{"formula": "AlBAs₂", "sg": "P4̄m2", "case": "+1.5% (001) biaxial strain", "xc": "DFT-r2SCAN", "remark": "without LO-TO splitting", "highest phonon wavenumber at q = 0 (without LO–TO splitting) [cm^-1]": 616}
{"formula": "calcium magnesium oxide", "sg": "P4/nmm", "xc": "AM05", "remark": "without LO-TO splitting", "highest phonon wavenumber at q = 0 (without LO–TO splitting) [cm^-1]": 674}
{"formula": "Mn2AuGe", "sg": "P4/mmm", "xc": "DFT-PBEsol", "remark": "without LO-TO splitting", "highest phonon wavenumber at q = 0 (without LO–TO splitting) [cm^-1]": 251}
{"formula": "bismuth indium sulfide (Bi₃InS₆)", "sg": "R3m", "xc": "r2SCAN+D3(BJ)", "remark": "without LO-TO splitting", "highest phonon wavenumber at q = 0 (without LO–TO splitting) [cm^-1]": 279}
{"formula": "In₂AlNAs₂", "sg": "P3m1", "xc": "DFT-HSE06", "remark": "without LO-TO splitting", "highest phonon wavenumber at q = 0 (without LO–TO splitting) [cm^-1]": 696}
{"formula": "niobium molybdenum nitride (NbMoN)", "sg": "P4/nmm", "xc": "MACE-MPA-0 (machine-learned potential)", "remark": "without LO-TO splitting", "highest phonon wavenumber at q = 0 (without LO–TO splitting) [cm^-1]": 455}
{"formula": "SrGe₂Br₅Cl", "sg": "Cm", "xc": "PET-OMAD-S (machine-learned potential)", "remark": "without LO-TO splitting", "highest phonon wavenumber at q = 0 (without LO–TO splitting) [cm^-1]": 192}
{"formula": "RbMgZnBO₃Br₂", "sg": "R3", "xc": "DFT-HSE06", "remark": "without LO-TO splitting", "highest phonon wavenumber at q = 0 (without LO–TO splitting) [cm^-1]": 1277}
{"formula": "magnesium mercury telluride (MgHg₂Te₃)", "sg": "Imm2", "xc": "PBEsol+D3(BJ)", "remark": "without LO-TO splitting", "highest phonon wavenumber at q = 0 (without LO–TO splitting) [cm^-1]": 265}
{"formula": "Mo2Cr3Fe", "sg": "R-3m", "case": "+3% uniaxial strain along [11-20], other dimensions held", "xc": "DFT-PBEsol", "remark": "without LO-TO splitting", "highest phonon wavenumber at q = 0 (without LO–TO splitting) [cm^-1]": 366}
{"formula": "FeIr₇ intermetallic", "sg": "Fm3̄m", "case": "under an applied pressure of 10 GPa", "xc": "DFT-HSE06", "remark": "not the ground state; without LO-TO splitting", "highest phonon wavenumber at q = 0 (without LO–TO splitting) [cm^-1]": 232}
{"formula": "PdNb₂S₄Se₂", "sg": "C2/m", "case": "under uniaxial strain of -0.5% in the [010] direction", "xc": "r2SCAN+D3(BJ)", "remark": "without LO-TO splitting", "highest phonon wavenumber at q = 0 (without LO–TO splitting) [cm^-1]": 382}